Calculated properties

HSE06 hybrid DFT predicts that a C_{N} center in Ba3Si6N2O12 in P-3 (1 out of 4) has a unit-cell parameter a of 7.569 Å, a cell length c of 6.507 Å, a mean dopant–neighbour distance over the 3 closest atoms of 1.809 Å and a lattice volume change on a per-atom basis of 0.935 %.
DFT (PBEsol) gives ZnTa2N4 in Fd-3m a unit-cell parameter a of 8.700 Å, a ρ of 9.749 g/cm3, a nearest-neighbor distance averaged over all atoms of 2.054 Å and a mean bond length at the Ta site for 6-fold coordination of 2.089 Å.
DFT-LDA predicts that Au substituting for Hf in HfNi2Si2 in I4/mmm (1 in 5) (remark: doubtful: it includes the strain energy of another functional's geometry) has a substitutional energy of 4.0 eV.
DFT-LDA gives LaNiAgSi2(100) surface in P4/nmm (4.2 Å thin film) (remark: doubtful: it includes the strain energy of another functional's geometry) a surface energy σ of 1.5 J/m^2.